First-principles data

double perovskite La2MgGeO6, Nb_La defect, 1 of 8 replaced by WC (remark: doubtful: it includes the strain energy of another functional's geometry) -> ΔE_sub 6.32 eV
GaIn6Mg5 in Immm by PBEsol -> incompressibility 46 GPa
In6YLa5 in Immm, (010) surface plane, thickness t = 7.7 Å by r2SCAN -> DOS near EF (about ±0.2 eV) 0.788 states/eV per atom
Pt3Cu4 in R3m by r2SCAN -> volume 13.4 Å³/atom